{"compound": "amorphous InGaZnO4 of low density (5.53 g/cm³)", "system": "In atom (with a share of the trapped electrons; neighbours O at 2.14, 2.21, 2.24 and 2.36 Å; nearest metal Ga at 2.80 Å; 1.82 Å from the defect) at an O vacancy (charge 0; the missing O was bonded to 1 In, 1 Ga and 1 Zn; nearest metals Ga at 1.6 Å, In at 1.8 Å, Zn at 1.9 Å, Zn at 3.1 Å and Zn at 3.1 Å)", "method": "r2SCAN ΔSCF", "remark": "not checked against measurements; a learned potential made the glass; includes a lasting rearrangement of the glass", "In 3d core-level binding energy shift relative to the In average in the defect-free film [eV]": -0.40}